{"compound": "Si(100)-2×1 slab with one OH on every dimer atom on one side of the row and one H on every dimer atom on the other", "system": "reaction O-H* + Zr(NMe2)4 → O-Zr(NMe2)3* + HNMe2 (first ligand exchange), 1.18 nm² cell", "method": "r2SCAN+rVV10", "remark": "not checked against measurements; other bonds change too", "overall reaction energy ΔE (isolated reactants → isolated products) [eV]": -1.62, "relative energy of the adsorbed product state before desorption (separated reactants = 0) [eV]": -2.88, "energy change on desorption of the product molecule (adsorbed → gas) [eV]": 1.27}
{"compound": "SiO₂(101) surface (α-cristobalite) bearing 4.9 OH/nm² as single silanols", "system": "reaction O-Zr(NMe2)3* + O → O-Zr(NMe2)2(NMeCH2)* + OH (hydrogen abstraction by a radical; following O-H* + Zr(NMe2)4 → O-Zr(NMe2)3* + HNMe2; the grafted Zr is bonded to one O and one OH of the surface), 1.63 nm² cell", "method": "r2SCAN+rVV10", "remark": "not checked against measurements; other bonds change too; the starting surface has a lower form", "reaction energy ΔE, separated reactants → separated products [eV]": -1.34}
{"compound": "the reaction Cu(dmap)2* + H* → Cu(dmap)* + Hdmap* on Al/Cu-terminated θ-CuAl2(101)", "system": "Hdmap: 1-dimethylamino-2-propanol, dmap: 1-dimethylamino-2-propoxide", "method": "r2SCAN+rVV10//rev-vdW-DF2", "remark": "this method puts whole depositions too far uphill; a bond is so stretched that an adsorbate may be little more than its pieces", "reaction energy with each species adsorbed separately [eV]": -0.58}
{"compound": "ZrF₄* + H* → ZrF₃* + HF* step on Al-terminated ZrAl₃(110) with the D0₂₃ structure", "method": "r2SCAN+rVV10//rev-vdW-DF2", "remark": "this method puts whole depositions too far uphill", "reaction energy with each species adsorbed separately [eV]": 2.78}
{"compound": "the reaction CH3* → CH2* + H* on Si-terminated PtSi(011) (axes b < a < c) precovered with 15.8 Si per nm²", "system": "1.58 nm² cell", "method": "r2SCAN+rVV10//rev-vdW-DF2", "remark": "not checked against measurements; the surface itself rearranges; the layer rearranges into a lower form than its reference; an adsorbed state may be short-lived; the search may have missed a lower arrangement of the layer", "reaction energy with each species adsorbed separately [eV]": 0.14}
{"compound": "step HCOOH* → CHOH* + O* on hfac-precovered Rh(111) (1.3 hfac/nm²)", "system": "1.57 nm² cell, hfac: hexafluoroacetylacetonate", "method": "optB88-vdW//rev-vdW-DF2", "remark": "not checked against measurements", "reaction energy with each species adsorbed separately [eV]": 0.23}
{"compound": "otherwise clean InAs(110) surface", "system": "reaction C2H5* + H* → C2H6(g) (recombinative desorption) at two top atoms that face each other across a trough (In-C2H5 and As-H), 1.57 nm² cell", "method": "HSE06-D3(BJ)//r2SCAN+rVV10", "remark": "not checked against measurements", "reaction energy to the separated products [eV]": -0.76, "reaction energy ΔE before by-product desorption, products adsorbed [eV]": -1.09, "energy needed to release the adsorbed product into the gas phase [eV]": 0.33}
{"compound": "the reaction SiBr2I2* → SiBrI2* + Br* on Si-terminated ZrSi2(021) (axes c < a < b)", "method": "optB88-vdW//rev-vdW-DF2", "remark": "not checked against measurements", "reaction energy with each species adsorbed separately [eV]": -1.57}
{"compound": "elementary step C₂H₆* → C₂H₅* + H* on the Al/Cu-terminated η2-CuAl(001) surface, with cell axes ordered b < c < a", "method": "rev-vdW-DF2", "remark": "not checked against measurements", "reaction energy with each species adsorbed separately [eV]": -0.07}
{"compound": "Ir(C₂H₄)₂(acac)* → Ir(C₂H₄)₂* + acac* on Ir(100)", "system": "acac: acetylacetonate", "method": "r2SCAN+rVV10//rev-vdW-DF2", "remark": "this method puts whole depositions too far uphill; a bond is so stretched that an adsorbate may be little more than its pieces", "reaction energy with each species adsorbed separately [eV]": -1.24}
{"compound": "SiH₃SiH* → SiH₃* + SiH* on the Mo/Si-terminated tetragonal MoSi₂(110) surface", "method": "RPBE//rev-vdW-DF2", "remark": "not checked against measurements", "reaction energy with each species adsorbed separately [eV]": 0.10}
{"compound": "*SiI₃N(CH₃)₂ → *SiI₂N(CH₃)₂ + *I on Mo₅Si₃(110) (Si-terminated)", "method": "optB88-vdW//rev-vdW-DF2", "remark": "not checked against measurements", "reaction energy with each species adsorbed separately [eV]": -1.88}
{"compound": "MgAl₂O₄ with an amorphous structure", "system": "reaction Mg-O + HF → Mg-F + H-O of one molecule with one Mg-O bond, at one 2.32 Å bond picked as typical, with the attacked Mg bonded to 6 O, and the leaving O to 2 Al and 2 Mg at angles of 84°, 91° and 134° to the bond", "method": "r2SCAN+rVV10", "remark": "this method missed its lab check on reaction energies; a learned potential made the glass; other bonds change too; the search is unsure in glasses with a metal; the molecule falls apart with no barrier", "reaction energy relative to the gas-phase molecule and the pristine glass (negative = exothermic) [eV]": -0.78}
{"compound": "glassy phosphosilicate network of composition Si₃₂P₄O₇₄ with 0.125 P atoms per Si", "system": "reaction P-O + CH3OH → P-OCH3 + H-O of one molecule with one P-O bond, at one 1.56 Å bond picked as typical, with the attacked P bonded to 4 O, and the leaving O to 1 P and 1 Si at an angle of 144° to the bond", "method": "r2SCAN on r2SCAN+rVV10 geometries", "remark": "the same calculation in r2SCAN+rVV10 missed its lab check on reaction energies; the glass is a bond-switching model", "reaction energy relative to the gas-phase molecule and the pristine glass (negative = exothermic) [eV]": 0.24}
{"compound": "(2×2) reconstruction of clean GaAs(111)B", "system": "reaction SiH4(g) → SiH3* + H* (dissociative adsorption) at two atoms of one trimer (bare As and bare As), 1.66 nm² cell", "method": "r2SCAN+rVV10", "remark": "not checked against measurements; other bonds change too", "overall reaction energy, from the separated reactants to the product [eV]": 1.23}
{"compound": "otherwise H-covered Ge(001)-2×1", "system": "reaction SiH2Cl* + H* → SiH2* + HCl(g) (elimination from an adsorbed fragment; the group's Cl leaves with the other site's H) at the two atoms of one dimer (Ge-SiH2Cl and Ge-H), 2.56 nm² cell", "method": "r2SCAN+rVV10", "remark": "not checked against measurements", "overall reaction energy to separated products, best site found [eV]": 2.00}